Computed values

formula  functional  remark  barrier along the proposed path, relative to the separately adsorbed reactants [eV]
elementary step NH<sub>3</sub>* + I* → NH<sub>2</sub>* + HI* on Ir(111)  r2SCAN+rVV10//rev-vdW-DF2  the same calculation in rev-vdW-DF2 missed its lab check; no saddle, and the path may rise further  2.96
the reaction Mo(NH2)I* + H* → Mo(NH2)* + HI* on Mo/N-terminated β-Mo2N(001)  rev-vdW-DF2  this method missed its lab check; the program warned about an electronic state; a much lower path may exist; no saddle, and the path may rise further  3.39